Simulation summary

amorphous Ga-Zn oxide (Ga:Zn = 5:1), H atom (no metal; nearest O at 2.75 and 2.83 Å; H at 0.746 Å) at an O vacancy holding two H (charge +1; as H2; the missing O was bonded to 3 Ga; nearest metals Ga at 1.7 Å, Ga at 2.6 Å, Ga at 2.8 Å, Ga at 2.9 Å and Ga at 3.4 Å) by HSE06 on r²SCAN geometries (remark: not checked against measurements; a learned potential made the glass; this form is never the stable one in HSE06) -> isotropic hyperfine coupling a_iso(¹H) 2.6 MHz, smallest-magnitude principal value of the ¹H hyperfine tensor -0.4 MHz, ¹H HFCC (intermediate-magnitude principal component) 0.7 MHz, largest-magnitude principal value of the ¹H hyperfine tensor 7.4 MHz